Simulation summary

trigonal TiMo5Al2C4 (space group #156) by GGA-PBEsol -> K_0 222 GPa
tetragonal HgMg4S5 (space group #119) by HSE -> K_0 59 GPa
Nb2GaAl3 (space group R-3m) by GGA-PBEsol -> K_0 149 GPa
CdBeSe2 (space group I-42d) by GGA-PBEsol -> K_0 64 GPa
RbKNa2MgZn3P4 (space group Cm) by GGA-PBEsol -> K_0 29 GPa
MgGa2SeS2Te (space group P1) by PET-OMat-S (machine-learned potential) -> K_0 34 GPa
tetragonal Cs2SCl4IBr (space group #107) by PET-MAD-S 1.6 (machine-learned potential) -> K_0 11 GPa
triclinic CuAl2SeTe3 (space group #1) by MACE-MPA-0 (machine-learned potential) -> K_0 25 GPa